formula	symmetry	system	method	c [Å]	calculated density [g/cm^3]	average nearest-neighbour interatomic distance [Å]	distance from lithium to the closest atom in its first coordination shell [Å]	d_max from Li to its first coordination shell [Å]	average lateral strain [%]
Li₆NBr₃	I4/m	under uniaxial strain of -4.5% in the [100] direction	PBE	9.054	2.794	2.147	1.908	1.923	1.046